Calculated properties

formula; space group; case; theory; remark; specific surface energy [J/m^2]
tetragonal ZrTa4C5(001) slab; I4/mmm; film thickness 11.2 Å; r2SCAN+SOC; doubtful: it includes the strain energy of another functional's geometry; 1.78